First-principles data

compound	space group	system	theory	remark	result	observed
inverse Heusler AlCoMn2	F-43m	-	PBEsol	doubtful	lattice parameter along the a axis 5.650 angstrom; ρ 7.211 g/cm3; ⟨dNN⟩ 2.446 angstrom; distance from manganese to the closest atom in its first coordination shell 2.446 angstrom; first-shell Mn bond distance (max.) 2.446 angstrom	a = 5.839 Å (inverse Heusler, arc-melted)
AgAlAu	Cmcm	-	PET-OMat-S (machine-learned potential)	-	V/N 16.8 Å³ per atom	-
InNb15	Pm-3m	+4.5% shear deformation between [001] and [110]	r2SCAN	-	⟨dNN⟩ 2.786 angstrom; distance from indium to the closest atom in its first coordination shell 2.916 angstrom; first-shell In bond distance (max.) 3.315 angstrom	-
Bi2Li3Sc	P-3m1	-	SevenNet-0 (machine-learned potential)	-	G_VRH 17.99 GPa; E_VRH 47.20 GPa; elastic modulus C11 76.91 GPa; elastic modulus C12 32.89 GPa; elastic modulus C13 24.94 GPa; elastic modulus C33 60.82 GPa	-
MgGeAl2In2Se8	Cm	-	PBEsol	-	E_form -0.62 eV/atom	-
C12H12CrO6	R3	at 1 GPa	rVV10	doubtful: two programs disagree under rVV10	conduction-band effective mass 3.79 m₀	-
CrFeIr2	Pmmm	ε_biax = +3% in the (001) plane	HSE06	doubtful: the run may have ended in a false, metastable or unconverged electronic or spin state	magnetic moment per atom 0.98 μB per atom	-
CaMnO2	P4/mmm	spins parallel	WC	-	average DOS within approximately ±0.4 eV of the Fermi level 0.246 states/eV per atom; spin polarization P close to the Fermi level -42.88 %; largest local magnetic moment (spin contribution) 2.720 μ_B	-